Simulation summary

Calculations on Cu4MnSe4 (P-43m, cubic) with r²SCAN yield a bulk modulus K of 71 GPa.
Calculations on Cu2ZnSiTeSe3 (P1, triclinic) with r2SCAN+rVV10 yield a bulk modulus K of 70 GPa.
With r²SCAN, we obtain for Y2Cu2In (P4/mbm, tetragonal) a bulk modulus K of 77 GPa.
Calculations on NdGeH (Cmcm) with r²SCAN yield a bulk modulus K of 78 GPa.
Calculations on ZrVW (Imma) with r²SCAN yield a bulk modulus K of 176 GPa.
With r²SCAN, we obtain for SmTaN2 (Pnma, orthorhombic) a bulk modulus K of 227 GPa.
Calculations on Sr2YAg5Se6 (C2/m, monoclinic) with r²SCAN yield a bulk modulus K of 53 GPa.
With r²SCAN, we obtain for tetragonal Zr2Cu a bulk modulus K of 114 GPa.